{"formula": "Y2Zr2N3", "sg": "R-3m, No. 166", "xc": "r2SCAN", "mean surface energy of the equilibrium shape [J/m²]": 1.23, "share of the equilibrium shape on its main form of face [%]": 57, "flatness of the equilibrium shape": 1, "elongation of the equilibrium shape": 1.06, "sphericity of the equilibrium shape": 0.85, "formation energy of a 5 nm particle [eV per atom]": -1.444}
{"formula": "CaSi2O5", "sg": "P-1, No. 2", "case": "face: (2 1 1)", "xc": "r²SCAN+rVV10", "mean surface energy of the equilibrium shape [J/m²]": 1.25, "share of the equilibrium shape on its main form of face [%]": 31, "flatness of the equilibrium shape": 1.386, "elongation of the equilibrium shape": 1.1, "sphericity of the equilibrium shape": 0.88, "formation energy of a 5 nm particle [eV per atom]": -3.074}
{"formula": "Y5Te7", "sg": "C2/m", "xc": "r2SCAN", "mean surface energy of the equilibrium shape [J/m²]": 0.38, "share of the equilibrium shape on its main form of face [%]": 55, "flatness of the equilibrium shape": 1.116, "elongation of the equilibrium shape": 1.14, "sphericity of the equilibrium shape": 0.84, "formation energy of a 5 nm particle [eV per atom]": -1.559}
{"formula": "KCaFe4P4", "sg": "P4/mmm", "xc": "PBEsol", "mean surface energy of the equilibrium shape [J/m²]": 0.934, "share of the equilibrium shape on its main form of face [%]": 60, "flatness of the equilibrium shape": 3.76, "elongation of the equilibrium shape": 1, "sphericity of the equilibrium shape": 0.71, "formation energy of a 5 nm particle [eV per atom]": -0.615}
{"formula": "Sc4SiS2", "sg": "R-3m", "xc": "r²SCAN+rVV10", "mean surface energy of the equilibrium shape [J/m²]": 0.89, "share of the equilibrium shape on its main form of face [%]": 68, "flatness of the equilibrium shape": 1, "elongation of the equilibrium shape": 1.11, "sphericity of the equilibrium shape": 0.83, "formation energy of a 5 nm particle [eV per atom]": -1.224}
{"formula": "Hf3InN", "sg": "Pm-3m, No. 221", "xc": "r2SCAN", "mean surface energy of the equilibrium shape [J/m²]": 1.53, "share of the equilibrium shape on its main form of face [%]": 49, "flatness of the equilibrium shape": 1, "elongation of the equilibrium shape": 1, "sphericity of the equilibrium shape": 0.94, "formation energy of a 5 nm particle [eV per atom]": -0.582}
{"formula": "Zr5As2Te4", "sg": "C2/m", "xc": "r²SCAN+rVV10", "mean surface energy of the equilibrium shape [J/m²]": 0.753, "share of the equilibrium shape on its main form of face [%]": 41, "flatness of the equilibrium shape": 1.39, "elongation of the equilibrium shape": 1.02, "sphericity of the equilibrium shape": 0.84, "formation energy of a 5 nm particle [eV per atom]": -1.020}
{"formula": "Gd6Zn23", "sg": "Fm-3m, No. 225", "xc": "PBEsol", "mean surface energy of the equilibrium shape [J/m²]": 1.299, "flatness of the equilibrium shape": 1, "elongation of the equilibrium shape": 1, "sphericity of the equilibrium shape": 0.98, "formation energy of a 5 nm particle [eV per atom]": -0.151}
{"formula": "La2Pd4Zn5", "sg": "Fmmm, No. 69", "xc": "r2SCAN", "mean surface energy of the equilibrium shape [J/m²]": 1.17, "share of the equilibrium shape on its main form of face [%]": 29, "flatness of the equilibrium shape": 1.06, "elongation of the equilibrium shape": 1.06, "sphericity of the equilibrium shape": 0.96, "formation energy of a 5 nm particle [eV per atom]": -0.481}
{"formula": "Ca2Zn5Ge", "sg": "P21/m, No. 11", "xc": "r²SCAN+rVV10", "mean surface energy of the equilibrium shape [J/m²]": 1.08, "share of the equilibrium shape on its main form of face [%]": 18, "flatness of the equilibrium shape": 1.112, "elongation of the equilibrium shape": 1.03, "sphericity of the equilibrium shape": 0.95, "formation energy of a 5 nm particle [eV per atom]": -0.187}
{"formula": "ZrTaBe4", "sg": "F-43m, No. 216", "xc": "r2SCAN", "mean surface energy of the equilibrium shape [J/m²]": 2.22, "flatness of the equilibrium shape": 1, "elongation of the equilibrium shape": 1, "sphericity of the equilibrium shape": 0.97, "formation energy of a 5 nm particle [eV per atom]": 0.091}
{"formula": "Hf5Ge3", "sg": "P63/mcm", "xc": "PBEsol", "mean surface energy of the equilibrium shape [J/m²]": 2.04, "share of the equilibrium shape on its main form of face [%]": 32, "flatness of the equilibrium shape": 1.105, "elongation of the equilibrium shape": 1, "sphericity of the equilibrium shape": 0.96, "formation energy of a 5 nm particle [eV per atom]": -0.454}
{"formula": "Ti3W", "sg": "P4/mmm", "xc": "r2SCAN", "mean surface energy of the equilibrium shape [J/m²]": 2.00, "share of the equilibrium shape on its main form of face [%]": 27, "flatness of the equilibrium shape": 1.21, "elongation of the equilibrium shape": 1, "sphericity of the equilibrium shape": 0.93, "formation energy of a 5 nm particle [eV per atom]": 0.352}
{"formula": "Sc2ZnN", "sg": "P63/mmc, No. 194", "xc": "r2SCAN", "mean surface energy of the equilibrium shape [J/m²]": 1.22, "share of the equilibrium shape on its main form of face [%]": 59, "flatness of the equilibrium shape": 1, "elongation of the equilibrium shape": 1.44, "sphericity of the equilibrium shape": 0.92, "formation energy of a 5 nm particle [eV per atom]": -0.973}
{"formula": "ScPtIn", "sg": "P-62m", "xc": "r²SCAN+rVV10", "mean surface energy of the equilibrium shape [J/m²]": 1.57, "share of the equilibrium shape on its main form of face [%]": 41, "flatness of the equilibrium shape": 1.16, "elongation of the equilibrium shape": 1, "sphericity of the equilibrium shape": 0.97, "formation energy of a 5 nm particle [eV per atom]": -0.789}
{"formula": "BiAlTeO6", "sg": "P-31c, No. 163", "xc": "r²SCAN+rVV10", "mean surface energy of the equilibrium shape [J/m²]": 1.12, "share of the equilibrium shape on its main form of face [%]": 62, "flatness of the equilibrium shape": 1.22, "elongation of the equilibrium shape": 1, "sphericity of the equilibrium shape": 0.937, "formation energy of a 5 nm particle [eV per atom]": -1.788}
{"formula": "CaNi3Zn2", "sg": "Cmmm, No. 65", "xc": "r2SCAN", "mean surface energy of the equilibrium shape [J/m²]": 1.513, "share of the equilibrium shape on its main form of face [%]": 20, "flatness of the equilibrium shape": 1.04, "elongation of the equilibrium shape": 1.12, "sphericity of the equilibrium shape": 0.96, "formation energy of a 5 nm particle [eV per atom]": -0.083}
{"formula": "BiSc4Te3", "sg": "P63/mmc, No. 194", "xc": "r2SCAN", "mean surface energy of the equilibrium shape [J/m²]": 0.69, "share of the equilibrium shape on its main form of face [%]": 43, "flatness of the equilibrium shape": 1, "elongation of the equilibrium shape": 1.25, "sphericity of the equilibrium shape": 0.93, "formation energy of a 5 nm particle [eV per atom]": -1.078}
{"formula": "zirconium monoboride", "sg": "Pnma, No. 62", "xc": "r2SCAN", "mean surface energy of the equilibrium shape [J/m²]": 2.37, "share of the equilibrium shape on its main form of face [%]": 20, "flatness of the equilibrium shape": 1.061, "elongation of the equilibrium shape": 1.07, "sphericity of the equilibrium shape": 0.95, "formation energy of a 5 nm particle [eV per atom]": -0.484}
{"formula": "GdB", "sg": "R-3m, No. 166", "xc": "r²SCAN+rVV10", "mean surface energy of the equilibrium shape [J/m²]": 1.26, "share of the equilibrium shape on its main form of face [%]": 24, "flatness of the equilibrium shape": 1.43, "elongation of the equilibrium shape": 1, "sphericity of the equilibrium shape": 0.94, "formation energy of a 5 nm particle [eV per atom]": -0.234}
{"formula": "La2Pt6Al", "sg": "R-3m, No. 166", "xc": "r2SCAN", "mean surface energy of the equilibrium shape [J/m²]": 1.417, "share of the equilibrium shape on its main form of face [%]": 27, "flatness of the equilibrium shape": 1, "elongation of the equilibrium shape": 1.04, "sphericity of the equilibrium shape": 0.97, "formation energy of a 5 nm particle [eV per atom]": -0.848}
{"formula": "stannite copper cadmium tin selenide", "sg": "I-42m, No. 121", "case": "face: (0 0 1)", "xc": "PBEsol", "mean surface energy of the equilibrium shape [J/m²]": 0.41, "share of the equilibrium shape on its main form of face [%]": 24, "flatness of the equilibrium shape": 1.43, "elongation of the equilibrium shape": 1, "sphericity of the equilibrium shape": 0.94, "formation energy of a 5 nm particle [eV per atom]": -0.258}
{"formula": "Mg2TaIr3", "sg": "P-3m1, No. 164", "xc": "r2SCAN", "mean surface energy of the equilibrium shape [J/m²]": 2.36, "share of the equilibrium shape on its main form of face [%]": 28, "flatness of the equilibrium shape": 1.04, "elongation of the equilibrium shape": 1, "sphericity of the equilibrium shape": 0.96, "formation energy of a 5 nm particle [eV per atom]": -0.376}
{"formula": "CaMgBi", "sg": "P4/nmm, No. 129", "xc": "r²SCAN+rVV10", "mean surface energy of the equilibrium shape [J/m²]": 0.45, "share of the equilibrium shape on its main form of face [%]": 61, "flatness of the equilibrium shape": 1.071, "elongation of the equilibrium shape": 1, "sphericity of the equilibrium shape": 0.92, "formation energy of a 5 nm particle [eV per atom]": -0.479}